## first intermediate in the aqueous cleavage of the Si-Si bond of Si(OH)F-Si on an edge of a ten-atom cage cut from silicon and capped with H, as on a (100) face (a cluster model of silicon) by F⁻ with NH4⁺, 3 further explicit waters, etchant at 1 mol/L, its parts already together, associative path; at this point: adduct
ωB97M-V/SMD//B3LYP-D4 results
Wiberg bond order between the central Si and the leaving Si: 0.89
IAO partial charge of the central Si: 1.21 e
charge of the departing Si atom in the intrinsic atomic orbital basis: -0.04 e